Computed values

Q: What does r2SCAN+D3(BJ) give for a sheet of ordered HfS$_{0.5}$Se$_{1.5}$ (Pmn2$_1$, No. 31) (2 layers)?
A: The cleavage energy E$_{cl}$ is 0.33 J/m².

Task: estimate the r2SCAN result for Cu substituting for Ta in L12 TaCo3 (Pm-3m) (1 in 8).
Answer: unit cell dimension a 3.610 Å, average of the 12 shortest interatomic distances from the doping site 2.486 Å and per-atom volume change ΔV/V$_0$ 0.840 %

Q: What does PBEsol give for the (110) surface plane of MoFe$_4$ (I4/m, No. 87) (13.5 Å film)?
A: The magnetic moment is 1.72 μ_B/atom.

Q: What does r2SCAN give for TiAu$_2$Al (P4/mmm, No. 123)?
A: The average DOS within approximately ±0.2 eV of the Fermi level is 0.462 states/eV per atom, the average band velocity magnitude at E$_F$ is 6.124 10⁵ m/s, the spin polarization near the Fermi level is 20.41 % and the maximum site-projected spin moment is 0.852 μB.

Task: estimate the PET-OMat-S (machine-learned potential) result for a neutral missing B atom (v$_{B}$) in LaRuCoB$_2$ (I$\bar{4}$m2, No. 119) (25-atom cell, from the pure elements).
Answer: energy of formation 2.06 eV

Task: estimate the AM05 result for neutral interstitial Pd (Pd$_{i}$) in Y$_4$Pd$_3$Cu (Pmm2, No. 25) (32-atom cell).
Answer: average DOS within approximately ±0.4 eV of the Fermi level 0.677 states/eV per atom

Q: What does LDA give for a neutral missing Ga atom (v$_{Ga}$) (site 1 of 3) in Y$_2$ZnGa$_3$ (P3m1, No. 156) (24-atom cell, from the pure elements) (remark: doubtful: it includes the strain energy of another functional's geometry)?
A: The energy of formation is 1.77 eV.

Task: estimate the PBEsol result for the (100) surface of Ag3CuIn (Pnma) (13.9 Å film) (remark: doubtful).
Answer: average DOS within approximately ±0.2 eV of the Fermi level 0.329 states/eV per atom

Task: estimate the HSE06 result for Se substituting for Sb (site 4 of 5) in In7PAsSb5 (P1) (1 in 10) (remark: doubtful: it includes the strain energy of another functional's geometry).
Answer: ΔE$_{sub}$ -0.12 eV

Q: What does LDA give for the (11-20) surface of CaSn2 (R-3m) (11.1 Å film)?
A: The average DOS within approximately ±0.2 eV of the Fermi level is 0.690 states/eV per atom.

Task: estimate the HSE12s result for the (110) surface of CoNi2Cu (P4/mmm) (3.5 Å film) (remark: doubtful: the run may have ended in a false, metastable or unconverged electronic or spin state).
Answer: electron work function 4.42 eV

Q: What does r2SCAN+rVV10 give for a Fe-on-Rh substitution (Fe$_{Rh}$) in NbRhCo$_2$ (P4/mmm, No. 123) (1 in 8)?
A: The spin polarization near the Fermi level is -69.15 %, the net spin magnetic moment per cell is 14.98 μB and the maximum site-projected spin moment is 2.324 μB.